Simulation summary

* Ge1 Li2 S4 Th1 in No. 10: r²SCAN volume 21 Å³/atom
* Br4 Ca2 F2 K1 Na1 in No. 38: SevenNet-0 (machine-learned potential) formation energy -2.5 eV/atom
* LaCoH6 in R-3m, -0.5% biaxial strain in the (0001) plane: r²SCAN volume 8 Å³/atom
* Ag1 Ga1 Se4 Sn1 in No. 82: GGA-PBEsol (remark: without LO-TO splitting) highest zone-center phonon frequency 242 cm-1
* strontium peroxide in No. 15, -2.25% biaxial strain in the (001) plane: r²SCAN energy relative to the unstrained cell 7.262 meV/atom, mean in-plane stress, positive in tension -3.287 GPa
* Fe3GaSi2 in P6/mmm, +1.6% biaxial strain in the (0001) plane: TM density of states within about 0.4 eV of the Fermi level 0.470 states/eV per atom, largest spin moment on one atom 1.645 μB
* Cd1 Li2 Mg1 N2 in No. 160: optB88-vdW hole mass (harmonic mean over directions) 0.311 m_e
* B3 N2 Sb1 in No. 156: HSE calculated band gap 0.0 eV
* Ca1 Mg5 P4 in No. 164: r²SCAN (remark: without LO-TO splitting) highest zone-center phonon frequency 357 cm-1
* Ir1 Mg1 Zn1 in No. 74: optB86b-vdW density of states within about 0.2 eV of the Fermi level 0.558 states/eV per atom
* Ge5 Sn3 in No. 38: mBEEF (remark: doubtful: it includes the strain energy of another functional's geometry) formation energy 0.1 eV/atom
* Ba2Pd3Ga in Pmm2: r²SCAN volume 26 Å³/atom
* Ti3Mn2Fe in P4/mmm, -3% biaxial strain in the (001) plane: PBEsol+SOC net magnetic moment 0.0 μB/atom
* Bi2 Sb2 Ti1 Zr3 in No. 156: r²SCAN density 8.179 g/cm³, mean distance to the nearest neighbour 2.867 Å, lattice constant a 4.126 Å, lattice constant c 13.54 Å, mean distance from the Sb site to its 6 nearest neighbours 2.838 Å
* Ag1 Ga3 in No. 123: rSCAN (remark: doubtful: it includes the strain energy of another functional's geometry) formation energy 0.1 eV/atom
* Cr6N in P-31m: r²SCAN density 7.239 g/cm³, mean distance to the nearest neighbour 1.906 Å, lattice constant a 4.502 Å, lattice constant c 4.261 Å, mean distance from the N site to its 6 nearest neighbours 1.906 Å
* Cd3ZnSe3Te in Pm: GGA-PBEsol transverse speed of sound in a polycrystal 1.719 km/s, elastic Debye temperature 189.5 K
* Au1 Mg2 Sr1 in No. 63: r²SCAN elastic Debye temperature 229.0 K
* Ba1 Bi1 Br1 Sr1 in No. 166: HSE volume 42 Å³/atom
* Mo1 Ru7 in No. 42: r²SCAN density of states within about 0.2 eV of the Fermi level 0.743 states/eV per atom
* Pb2 S2 Sn1 Te1 in No. 164: GGA-PBEsol volume 27 Å³/atom
* As1 Cd2 I1 in No. 122, at 3 GPa: HSE calculated smallest direct gap 1.603 eV
* LiLu2RuO6 in P21/c: HSE (remark: doubtful: differences from other cells or methods may come from unequal k-meshes, smearings or other settings) largest spin moment on one atom 1.836 μB
* BaPdInGa in R3m: GGA-PBEsol density of states within about 0.2 eV of the Fermi level 0.725 states/eV per atom, mean Fermi velocity 4.198 10⁵ m/s